Within HSE06 on r²SCAN geometries, a Ga atom (bonded to 5 O; 3.62 Å from the defect) at an O vacancy holding one H (charge -1; as H on metal; the missing O was bonded to 1 In and 2 Ga; nearest metals Ga at 1.3 Å, Ga at 2.0 Å, In at 2.2 Å, Ga at 3.5 Å and Ga at 3.6 Å) in In-Ga-O in the amorphous phase (In:Ga at. ratio 1:5) (remark: such values missed their lab check; a learned potential made the glass; metals trap two of the electrons, and in HSE06 such forms are almost never as stable as charge +1) is found to have a C_Q (e²qQ/h) of ⁷¹Ga of 13.7 MHz. A Ga atom (bonded to 4 O; 3.34 Å from the defect) at an O vacancy (charge 0; the missing O was bonded to 3 Ga; nearest metals Ga at 1.4 Å, Ga at 1.8 Å, Ga at 2.2 Å, Ga at 2.8 Å and Ga at 3.0 Å) in amorphous Ga2O3 was studied in HSE06 on r²SCAN geometries (remark: such values missed their lab check; a learned potential made the glass; the sign means little, as η is near 1), where its C_Q (e²qQ/h) of ⁷¹Ga equals 18.1 MHz.